Simulation summary

hexafluoroacetylacetone (enol) adsorbed on bare TiN(100), not dissociated, surface concentration 0.86E14 cm-2 by vdW-DF2 (remark: at best metastable, as a reacted form is lower in r2SCAN+rVV10) => shortest bond from adsorbate O to surface Ti 1.99 Å